Formula & System & Theory & Remark & net Ru GPC at 100 °C [atoms/nm²] \\
\hline
thermal-mode ALD Ru on Ru(101̄1) (precursor: Ru(1,3-CHD)(CO)₃, co-reactant: H₂O) & doses: 10 Pa for 2 s then 100 Pa for 10 s, with 5 s purges, chd: 1,3-cyclohexadiene & a mean-field microkinetic model on r²SCAN+rVV10//rev-vdW-DF2 (worse than guessing on published processes) & this model missed its lab check; the precursor already loosens a ligand as it lands; the model has no sink for the precursor's carbon, so any that stays limits growth; self-limited growth & 3.4 \\